First-principles data

LAK with a full core hole on r²SCAN geometries gives the O atom (of those within 4 Å) whose 1s level changes most at an O vacancy (charge 0) in amorphous oxide with a metal composition of In:Ga:Zn = 5:1:3 (remark: such values missed their lab check; a learned potential made the glass; some sites may ionize in a larger cell; some sites aren't minima in HSE06) a mean O K-edge absorption onset over 21 sites (cross-section threshold 0.25 Mb, 1 eV broadening, calibrated to the measured ZnO peak) of 531.53 eV, an O K-edge onset (σ = 0.25 Mb, 1 eV broadening, calibrated to expt. ZnO peak, min. of 21 sites) of 530.65 eV, a maximum O K-edge absorption onset over 21 sites (cross-section threshold 0.25 Mb, 1 eV broadening, calibrated to the measured ZnO peak) of 532.44 eV, a variability (1 SD) of the O K-edge absorption threshold across 21 sites of 0.44 eV, an O K-edge absorption onset averaged over the 6 sites bonded to 2 In and 1 Ga (0.25 Mb threshold, 1 eV broadening, calibrated to the measured ZnO peak) of 531.68 eV and an O K-edge absorption onset averaged over the 5 sites bonded to 3 In and 1 Zn (0.25 Mb threshold, 1 eV broadening, calibrated to the measured ZnO peak) of 531.01 eV. r²SCAN with half a core hole predicts that the mean spectrum of 8 random O atoms in low-density a-InGaZnO4 (ρ = 5.53 g/cm³) (defect-free, quenched sample 7, 1 eV broadening, energy scale calibrated to ZnO's measured peak) (remark: such values missed their lab check; a learned potential made the glass) has a X-ray absorption onset E_onset at the O K edge (0.25 Mb criterion) of 531.63 eV, a centroid energy of the O K-edge absorption spectrum between 528 and 548 eV of 538.73 eV and an O K-edge XAS peak position (only peak) of 534.6 eV. r²SCAN with half a core hole gives an O atom (neighbours Ga at 1.86 Å (which has 4 O), Zn at 2.07 Å (5 O), Zn at 2.09 Å (4 O), In at 2.25 Å (5 O)) in amorphous oxide with a metal composition of In:Ga:Zn = 1:1:4 (defect-free, quenched sample 5, 1 eV broadening, energy scale calibrated to ZnO's measured peak) (remark: such values missed their lab check; a learned potential made the glass) a X-ray absorption onset E_onset at the O K edge (0.25 Mb criterion) of 531.91 eV, a centroid energy of the O K-edge absorption spectrum between 528 and 548 eV of 538.92 eV, an energy of the 1st of 4 peaks in the oxygen K-edge X-ray absorption spectrum of 535.2 eV, an O K-edge absorption peak energy (2nd of 4 peaks) of 537.3 eV, an O K-edge photoabsorption peak location (no. 3 of 4) of 542.0 eV and an O K-edge XANES peak energy (peak 4 of 4) of 546.8 eV. LAK with a full core hole on r²SCAN geometries predicts that an O atom (neighbours Ga at 1.86 Å (which has 4 O), Zn at 1.97 Å (4 O), Zn at 2.10 Å (4 O), In at 2.39 Å (6 O)) in amorphous In-Ga-Zn oxide (In:Ga:Zn = 1:1:2) (defect-free, quenched sample 7, 1 eV broadening, energy scale calibrated to ZnO's measured peak) (remark: such values missed their lab check; a learned potential made the glass) has a X-ray absorption onset E_onset at the O K edge (0.25 Mb criterion) of 532.58 eV, a centroid energy of the O K-edge absorption spectrum between 528 and 548 eV of 538.35 eV, an energy of the 1st of 2 peaks in the oxygen K-edge X-ray absorption spectrum of 534.3 eV and an O K-edge absorption peak energy (2nd of 2 peaks) of 546.0 eV. r²SCAN with a full core hole predicts that an O atom (neighbours Zn at 1.94 Å (which has 4 O), Zn at 1.95 Å (4 O), Zn at 2.02 Å (4 O), In at 2.23 Å (6 O); 3.99 Å from the defect) at an O vacancy (charge 0; the missing O was bonded to 2 In and 2 Zn; nearest metals In at 1.2 Å, Zn at 2.0 Å, In at 2.5 Å, Zn at 2.7 Å and Zn at 3.6 Å) in amorphous In-Zn oxide (In:Zn = 1:5) (1 eV broadening, energy scale calibrated to ZnO's measured peak) (remark: such values missed their lab check; a learned potential made the glass) has a X-ray absorption onset E_onset at the O K edge (0.25 Mb criterion) of 532.14 eV, a centroid energy of the O K-edge absorption spectrum between 528 and 548 eV of 538.47 eV, an energy of the 1st of 3 peaks in the oxygen K-edge X-ray absorption spectrum of 534.8 eV, an O K-edge absorption peak energy (2nd of 3 peaks) of 537.3 eV and an O K-edge photoabsorption peak location (no. 3 of 3) of 544.5 eV. r²SCAN with a full core hole gives an O atom (neighbours Zn at 2.04 Å (which has 4 O), In at 2.07 Å (6 O), In at 2.24 Å (5 O), In at 2.29 Å (5 O); 2.71 Å from the defect) at an O vacancy (charge 0; the missing O was bonded to 3 In; nearest metals In at 1.3 Å, In at 1.9 Å, In at 2.6 Å, In at 3.6 Å and Zn at 3.8 Å) in amorphous oxide with a metal composition of In:Ga:Zn = 3:1:2 (1 eV broadening, energy scale calibrated to ZnO's measured peak) (remark: such values missed their lab check; a learned potential made the glass) a X-ray absorption onset E_onset at the O K edge (0.25 Mb criterion) of 530.90 eV, a centroid energy of the O K-edge absorption spectrum between 528 and 548 eV of 538.48 eV, an energy of the 1st of 3 peaks in the oxygen K-edge X-ray absorption spectrum of 533.7 eV, an O K-edge absorption peak energy (2nd of 3 peaks) of 537.9 eV and an O K-edge photoabsorption peak location (no. 3 of 3) of 546.4 eV. LAK with a full core hole on r²SCAN geometries predicts that the mean spectrum of 8 random O atoms in glassy Ga2O3 (defect-free, quenched sample 7, 1 eV broadening, energy scale calibrated to ZnO's measured peak) (remark: such values missed their lab check; a learned potential made the glass) has a X-ray absorption onset E_onset at the O K edge (0.25 Mb criterion) of 532.54 eV, a centroid energy of the O K-edge absorption spectrum between 528 and 548 eV of 538.89 eV, an energy of the 1st of 2 peaks in the oxygen K-edge X-ray absorption spectrum of 534.5 eV and an O K-edge absorption peak energy (2nd of 2 peaks) of 538.7 eV. LAK with a full core hole on r²SCAN geometries predicts that an O atom (neighbours Zn at 1.86 Å (which has 3 O), Ga at 1.87 Å (4 O), Zn at 1.92 Å (4 O)) in amorphous Ga-Zn-O with Ga:Zn = 1:1 (defect-free, quenched sample 5, 1 eV broadening, energy scale calibrated to ZnO's measured peak) (remark: such values missed their lab check; a learned potential made the glass) has a X-ray absorption onset E_onset at the O K edge (0.25 Mb criterion) of 531.83 eV, a centroid energy of the O K-edge absorption spectrum between 528 and 548 eV of 538.92 eV, an energy of the 1st of 4 peaks in the oxygen K-edge X-ray absorption spectrum of 533.7 eV, an O K-edge absorption peak energy (2nd of 4 peaks) of 538.3 eV, an O K-edge photoabsorption peak location (no. 3 of 4) of 542.3 eV and an O K-edge XANES peak energy (peak 4 of 4) of 545.5 eV.